Simulation summary

| Formula | System | Theory | Remark | IR intensity per cell with the field normal to the surface [km/mol] |
|---|---|---|---|---|
| hydroxylated (101) face of α-cristobalite SiO2 with 4.9 OH nm⁻² present as single silanols | band of the antisymmetric C-H stretch of CH3 bonded to Si (6 modes per cell) at the reacting site before the step O-SiMe3* + MoO2Cl2 → O-MoO2Cl* + SiMe3Cl (earlier: SiMe3(NMe2) binds at O-H and loses NMe2 as HNMe2), A_cell = 1.6 nm² | rev-vdW-DF2 | not checked against measurements | 14 |
| β-Si3N4(0001) (NH2: 6.0 nm⁻², NH: 6.0 nm⁻²) | band of the antisymmetric Si-C stretch of CH3 bonded to Si (mixed with the rock of CH3 bonded to Si; the lower in wavenumber of 2 such; one mode per cell) at the reacting site after the step N-H* + SiMe2(NMe2)2 → N-SiMe2(NMe2)* + HNMe2, A_cell = 1.5 nm² | r2SCAN+rVV10 | not checked against measurements; the product may have lower forms | 0.0 |
| amorphous InGaZnO4 with 6.9 OH/nm² | band of the O-H stretch of hydrogen-bonded OH bonded to In and Zr (one mode per cell) at the reacting site before the step O-ZrCl3* + H2O → O-ZrCl2(OH)* + HCl (earlier: ZrCl4 binds at O-H and loses Cl as HCl), A_cell = 1.2 nm² | r2SCAN+rVV10 | not checked against measurements; one small patch, and a learned potential made the glass; other bonds also changed, which the equation doesn't show | 450 |